## wurtzite aluminum nitride, substitutional silicon on the aluminum site adjacent to substitutional carbon on the nitrogen site, charge +1, spin 1/2, about Cs symmetry, nucleus: Al with 4 N at 1.88 to 1.94 Å, 2.95 Å from the atom with the most spin
DD-PBE0 on HSE06 geometries results
remark: the isotropic part lacks core polarization
isotropic component of the aluminum-27 hyperfine interaction: 7.17 MHz
axial part b of the aluminum-27 hyperfine interaction (A∥ = A_iso + 2b): 0.36 MHz